{"compound": "Te3SeO12", "space_group": "P2", "method": "HSE06", "computed band gap [eV]": 3.10}